Calculations on a regular Si-Si bond with added NH near the interface of SiO2 on Si(001) (a-SiO₂ side of interface 2, d = 0.2 Å) with HISS (remark: one site in one model; one charge is only metastable; a lower structure may be missing; the same calculation in HSE06 missed its lab check) yield a (+2/+1) charge transition level above the Si VBM of -0.05 eV, a (+2/0) charge transition level above the Si VBM of -0.57 eV and a (+1/0) charge transition level above the Si VBM of -1.09 eV.